Calculated properties

rearranged form of bare monoclinic HfO2(001), then modified (added HCl: 11.4 per nm²), recoil ejection of H2O from the surface, H2O launched as a whole with 1.796 eV along the outward normal, its O having 1 bond to surface Hf and lying 2.31 Å below the outermost atom, 1.06 nm² surface cell, T = 0 K, single trajectory
functional: r2SCAN molecular dynamics
remark: may be off, as the trajectory didn't conserve energy well
largest substrate-atom displacement u_max at the instant the emitted H2O gets clear: 1.04 Å

surface obtained by adding 2.8 H atoms per nm² to the bare (100) face of TiN, recoil ejection of TiH from the surface, TiH launched as a whole with 8.873 eV along the outward normal, its Ti having 5 bonds to surface N and lying 1.74 Å below the outermost atom, 0.71 nm² surface cell, T = 0 K, single trajectory
functional: r2SCAN molecular dynamics
largest substrate-atom displacement u_max at the instant the emitted TiH gets clear: 0.19 Å

(2×1)-reconstructed Si0.5Ge0.5(100) surface with every dimer atom capped by a single Cl, recoil ejection of GeCl from the surface, GeCl launched as a whole with 7.903 eV along the outward normal, its Ge having 3 bonds to surface Si and lying 2.09 Å below the outermost atom, 1.22 nm² surface cell, T = 0 K, single trajectory
functional: r2SCAN molecular dynamics
largest substrate-atom displacement u_max at the instant the emitted GeCl gets clear: 1.40 Å